Simulation summary

formula & case & method & remark & result \\
\hline
Ta(CH$_3$O)$_4$* → Ta(CH$_3$O)$_3$* + CH$_3$O* on Si-terminated TaSi$_2$(10$\bar{1}$2) & - & harmonic transition-state theory on optB88-vdW//rev-vdW-DF2 & the same calculation in rev-vdW-DF2 missed its lab check on barriers & decadic logarithm of the forward rate coefficient in s⁻¹ at 200 °C 3.5; decadic logarithm of the forward rate coefficient in s⁻¹ at 300 °C 4.9; decadic logarithm of the forward rate coefficient in s⁻¹ at 400 °C 5.8 \\
antiparallel bilayer of Bi2Se3 on InSe in AbbA CbAcB stacking & registry given bottom first, anions in caps, strained to a shared lattice constant a & r²SCAN+rVV10 & not checked against measurements & VB maximum position w.r.t. the vacuum above the slab (at 0.12 of the Γ→K segment) -5.830 eV; VBM weight on layer 1 from the bottom 58 %; VBM weight on layer 2 from the bottom 42 %; Γ-point CB edge position vs. top vacuum level -4.801 eV; projected weight of the lowest-energy conduction band state on layer 1 from the bottom 8 %; projected weight of the lowest-energy conduction band state on layer 2 from the bottom 92 % \\